## a-In-Zn-O (cation ratio In:Zn = 1:2), Zn atom (bonded to 4 O at 1.94 to 2.08 Å), non-defective cell, melt-quench realization 5
r²SCAN with semicore states results
remark: such values missed their lab check; a learned potential made the glass
⁶⁷Zn quadrupolar coupling constant C_Q: 21.9 MHz

## amorphous In-Ga-Zn-O (In:Ga:Zn = 2:1:3), Zn atom (bonded to 4 O; 3.06 Å from the defect) at an O vacancy holding two H (charge 0; as two H on metals; the missing O was bonded to 1 Ga and 3 Zn; nearest metals Zn at 1.9 Å, Zn at 2.0 Å, Zn at 2.5 Å, Ga at 3.2 Å and Zn at 3.3 Å)
LAK on r²SCAN geometries results
remark: such values missed their lab check; a learned potential made the glass; the sign means little, as η is near 1
⁶⁷Zn quadrupolar coupling constant C_Q: 11.9 MHz

## a-In-Zn-O (cation ratio In:Zn = 2:1), Zn atom (bonded to 4 O; to 5 O without the defect; 3.87 Å from the defect) at an O vacancy (charge +2; the missing O was bonded to 1 In and 3 Zn; nearest metals Zn at 1.9 Å, Zn at 2.3 Å, Zn at 2.4 Å, In at 2.5 Å and In at 3.3 Å)
DFT (r2SCAN) results
remark: such values missed their lab check; a learned potential made the glass
⁶⁷Zn quadrupolar coupling constant C_Q: -23.3 MHz
quadrupolar asymmetry parameter η<sub>Q</sub>: 0.34

## a-In-Zn-O (cation ratio In:Zn = 1:5), Zn atom (bonded to 3 O; to 4 O without the defect; 2.08 Å from the defect) at an O vacancy (charge 0; the missing O was bonded to 1 In and 3 Zn; nearest metals Zn at 1.7 Å, In at 1.8 Å, Zn at 2.1 Å, Zn at 2.2 Å and Zn at 3.2 Å)
DFT (r2SCAN) results
remark: such values missed their lab check; a learned potential made the glass; includes a lasting rearrangement of the glass; the sign means little, as η is near 1
⁶⁷Zn quadrupolar coupling constant C_Q: 20.9 MHz
quadrupolar asymmetry parameter η<sub>Q</sub>: 0.95

## amorphous In-Ga-Zn-O (In:Ga:Zn = 1:1:4), Zn atom (with a share of the trapped electrons; neighbours O at 1.98, 2.04 and 2.07 Å; nearest metal Zn at 2.60 Å; 1.57 Å from the defect) at an O vacancy (charge 0; the missing O was bonded to 4 Zn; nearest metals Zn at 1.6 Å, Zn at 1.9 Å, Zn at 1.9 Å, Zn at 3.0 Å and In at 3.6 Å)
LAK on r²SCAN geometries results
remark: such values missed their lab check; a learned potential made the glass
⁶⁷Zn quadrupolar coupling constant C_Q: 14.4 MHz
quadrupolar asymmetry parameter η<sub>Q</sub>: 0.81

## amorphous In-Ga-Zn-O (In:Ga:Zn = 4:1:1), Zn atom (bonded to 5 O; 3.13 Å from the defect) at an O vacancy holding two H (charge +2; as one H on metal and a hydroxyl; the missing O was bonded to 4 In; nearest metals In at 2.1 Å, In at 2.3 Å, In at 2.5 Å, In at 2.6 Å and Ga at 3.3 Å)
LAK on r²SCAN geometries results
remark: such values missed their lab check; a learned potential made the glass
⁶⁷Zn quadrupolar coupling constant C_Q: -18.0 MHz

## amorphous In-Ga-Zn-O (In:Ga:Zn = 1:3:6), Zn atom (bonded to 4 O; 3.91 Å from the defect) at interstitial H (charge -1; as H on metal; nearest metals Zn at 1.7 Å, Zn at 1.8 Å, Zn at 1.9 Å, Zn at 2.4 Å and Ga at 3.1 Å)
LAK on r²SCAN geometries results
remark: such values missed their lab check; a learned potential made the glass; usually not the lowest form at this charge; includes a lasting rearrangement of the glass
⁶⁷Zn quadrupolar coupling constant C_Q: -17.4 MHz

## amorphous In-Ga-Zn-O (In:Ga:Zn = 1:3:2), Zn atom (bonded to 3 O; to 4 O without the defect; 1.89 Å from the defect) at an O vacancy (charge 0; the missing O was bonded to 2 Ga and 1 Zn; nearest metals Ga at 1.5 Å, Ga at 1.6 Å, Zn at 1.9 Å, Ga at 3.5 Å and Zn at 3.5 Å)
LAK on r²SCAN geometries results
remark: such values missed their lab check; a learned potential made the glass
⁶⁷Zn quadrupolar coupling constant C_Q: 27.5 MHz

## a-Ga-Zn-O (cation ratio Ga:Zn = 2:1), Zn atom (bonded to 3 O; to 4 O without the defect; 3.72 Å from the defect) at an O vacancy holding one H (charge -1; as H on metal; the missing O was bonded to 2 Ga and 2 Zn; nearest metals Ga at 1.8 Å, Zn at 2.1 Å, Zn at 2.1 Å, Ga at 2.4 Å and Ga at 3.3 Å)
DFT (r2SCAN) results
remark: such values missed their lab check; a learned potential made the glass; metals trap two of the electrons; includes a lasting rearrangement of the glass
⁶⁷Zn quadrupolar coupling constant C_Q: 56.3 MHz
quadrupolar asymmetry parameter η<sub>Q</sub>: 0.12

## a-Ga-Zn-O (cation ratio Ga:Zn = 1:5), Zn atom (bonded to 4 O; 3.63 Å from the defect) at an O vacancy holding one H (charge -1; as H on metal; the missing O was bonded to 2 Ga and 1 Zn; nearest metals Ga at 1.4 Å, Ga at 1.6 Å, Zn at 1.7 Å, Zn at 3.2 Å and Zn at 3.3 Å)
HSE06 on r²SCAN geometries results
remark: such values missed their lab check; a learned potential made the glass; it may ionize in a larger cell; metals trap two of the electrons, and in HSE06 such forms are almost never as stable as charge +1
⁶⁷Zn quadrupolar coupling constant C_Q: 24.2 MHz

## amorphous In-Ga-Zn-O (In:Ga:Zn = 5:1:6), Zn atom (bonded to 4 O at 1.94 to 2.02 Å), non-defective cell, melt-quench realization 5
r²SCAN with semicore states results
remark: such values missed their lab check; a learned potential made the glass
⁶⁷Zn quadrupolar coupling constant C_Q: 23.5 MHz

## amorphous In-Ga-Zn-O (In:Ga:Zn = 1:1:2), Zn atom (bonded to 4 O; to 5 O without the defect; 2.42 Å from the defect) at an O vacancy (charge +2; the missing O was bonded to 1 In, 1 Ga and 1 Zn; nearest metals In at 2.2 Å, Ga at 2.3 Å, Zn at 2.4 Å, Zn at 3.2 Å and Zn at 3.3 Å)
LAK on r²SCAN geometries results
remark: such values missed their lab check; a learned potential made the glass
⁶⁷Zn quadrupolar coupling constant C_Q: 19.9 MHz

## amorphous In-Ga-Zn-O (In:Ga:Zn = 1:2:1), Zn atom (bonded to 5 O; 2.81 Å from the defect) at interstitial H (charge -1; as a hydroxyl; nearest metals Ga at 2.3 Å, Ga at 2.3 Å, Zn at 2.8 Å, Zn at 3.0 Å and In at 3.0 Å)
LAK on r²SCAN geometries results
remark: such values missed their lab check; a learned potential made the glass; metals trap two of the electrons, and in HSE06 such forms are almost never as stable as charge +1; includes a lasting rearrangement of the glass
⁶⁷Zn quadrupolar coupling constant C_Q: 23.9 MHz

## amorphous Ga-Zn oxide (Ga:Zn = 1:1), Zn atom (bonded to 4 O; 2.69 Å from the defect) at interstitial H (charge -1; as H on metal; nearest metals Zn at 1.7 Å, Zn at 1.8 Å, Zn at 2.3 Å, Zn at 2.4 Å and Zn at 2.7 Å)
DFT (r2SCAN) results
remark: such values missed their lab check; a learned potential made the glass; usually not the lowest form at this charge; includes a lasting rearrangement of the glass
⁶⁷Zn quadrupolar coupling constant C_Q: 13.7 MHz
quadrupolar asymmetry parameter η<sub>Q</sub>: 0.78

## a-In-Zn-O (cation ratio In:Zn = 5:1), Zn atom (bonded to 4 O; 2.72 Å from the defect) at interstitial H (charge -1; as a hydroxyl; nearest metals Zn at 2.5 Å, Zn at 2.7 Å, In at 2.8 Å, In at 2.8 Å and In at 2.9 Å)
HSE06 on r²SCAN geometries results
remark: such values missed their lab check; a learned potential made the glass; it may ionize in a larger cell; metals trap two of the electrons, and in HSE06 such forms are almost never as stable as charge +1
⁶⁷Zn quadrupolar coupling constant C_Q: 25.5 MHz

## a-Ga-Zn-O (cation ratio Ga:Zn = 1:2), Zn atom (bonded to 4 O; 3.54 Å from the defect) at interstitial H (charge -1; as H on metal; nearest metals Zn at 1.6 Å, Zn at 1.6 Å, Ga at 3.0 Å, Zn at 3.5 Å and Zn at 3.6 Å)
DFT (r2SCAN) results
remark: such values missed their lab check; a learned potential made the glass; usually not the lowest form at this charge; includes a lasting rearrangement of the glass; the sign means little, as η is near 1
⁶⁷Zn quadrupolar coupling constant C_Q: -16.6 MHz
quadrupolar asymmetry parameter η<sub>Q</sub>: 0.92

## a-In-Zn-O (cation ratio In:Zn = 1:3), Zn atom (neighbours O at 1.95, 1.99 and 2.07 Å; H at 1.62 Å; nearest metal Zn at 2.74 Å; 1.62 Å from the defect) at an O vacancy with one H 3.2 Å away (charge -1; as H on metal; the missing O was bonded to 4 Zn; the metals nearest to the vacant site are Zn at 1.5 Å, Zn at 1.6 Å, Zn at 2.0 Å, Zn at 2.7 Å and Zn at 3.2 Å)
LAK on r²SCAN geometries results
remark: such values missed their lab check; a learned potential made the glass; it may ionize in a larger cell; metals trap two of the electrons, and in HSE06 such forms are almost never as stable as charge +1; the sign means little, as η is near 1
⁶⁷Zn quadrupolar coupling constant C_Q: 11.9 MHz
quadrupolar asymmetry parameter η<sub>Q</sub>: 0.95

## a-In-Zn-O (cation ratio In:Zn = 1:1), Zn atom (bonded to 4 O at 1.91 to 2.03 Å), non-defective cell, melt-quench realization 5
LAK on r²SCAN geometries results
remark: such values missed their lab check; a learned potential made the glass
⁶⁷Zn quadrupolar coupling constant C_Q: 16.1 MHz

## a-InGaZnO<sub>4</sub> (cooling rate 270 K/ps), Zn atom (bonded to 4 O; 3.94 Å from the defect) at an O vacancy with one H 2.3 Å away (charge -1; as H on metal; the missing O was bonded to 2 In and 2 Zn; the metals nearest to the vacant site are Zn at 1.6 Å, In at 1.8 Å, Zn at 1.9 Å, In at 2.3 Å and Ga at 3.4 Å)
HSE06 on r²SCAN geometries results
remark: such values missed their lab check; a learned potential made the glass; it may ionize in a larger cell; metals trap two of the electrons, and in HSE06 such forms are almost never as stable as charge +1; the sign means little, as η is near 1
⁶⁷Zn quadrupolar coupling constant C_Q: -10.0 MHz

## amorphous In-Ga-Zn oxide (In:Ga:Zn = 5:1:3), Zn atom (bonded to 4 O; 3.76 Å from the defect) at an O vacancy holding one H (charge -1; as H on metal; the missing O was bonded to 3 In and 1 Zn; nearest metals In at 2.0 Å, In at 2.0 Å, Zn at 2.3 Å, In at 2.5 Å and In at 3.7 Å)
DFT (r2SCAN) results
remark: such values missed their lab check; a learned potential made the glass; it may ionize in a larger cell; metals trap two of the electrons, and in HSE06 such forms are almost never as stable as charge +1
⁶⁷Zn quadrupolar coupling constant C_Q: 18.8 MHz
quadrupolar asymmetry parameter η<sub>Q</sub>: 0.19

## amorphous In-Ga-Zn-O (In:Ga:Zn = 2:1:2), Zn atom (bonded to 4 O; 1.98 Å from the defect) at an O vacancy (charge +2; the missing O was bonded to 1 In, 1 Ga and 1 Zn; nearest metals Ga at 1.9 Å, Zn at 2.0 Å, In at 2.6 Å, Ga at 3.3 Å and Ga at 3.3 Å)
LAK on r²SCAN geometries results
remark: such values missed their lab check; a learned potential made the glass; includes a lasting rearrangement of the glass
⁶⁷Zn quadrupolar coupling constant C_Q: -13.6 MHz

## amorphous In-Ga-Zn-O (In:Ga:Zn = 1:4:1), Zn atom (bonded to 5 O; 2.56 Å from the defect) at an O vacancy holding two H (charge +2; as one H on metal and a hydroxyl; the missing O was bonded to 3 Ga and 1 Zn; nearest metals Ga at 1.8 Å, Ga at 2.0 Å, Ga at 2.4 Å, Zn at 2.7 Å and Ga at 3.5 Å)
DFT (r2SCAN) results
remark: such values missed their lab check; a learned potential made the glass; the sign means little, as η is near 1
⁶⁷Zn quadrupolar coupling constant C_Q: 19.9 MHz
quadrupolar asymmetry parameter η<sub>Q</sub>: 0.99

## amorphous In-Ga-Zn-O (In:Ga:Zn = 2:1:1), Zn atom (bonded to 5 O; 3.78 Å from the defect) at an O vacancy (charge 0; the missing O was bonded to 2 In, 1 Ga and 1 Zn; nearest metals Ga at 2.2 Å, Zn at 2.2 Å, In at 2.3 Å, In at 2.6 Å and In at 3.0 Å)
DFT (r2SCAN) results
remark: such values missed their lab check; a learned potential made the glass; includes a lasting rearrangement of the glass; the sign means little, as η is near 1
⁶⁷Zn quadrupolar coupling constant C_Q: -25.9 MHz
quadrupolar asymmetry parameter η<sub>Q</sub>: 0.97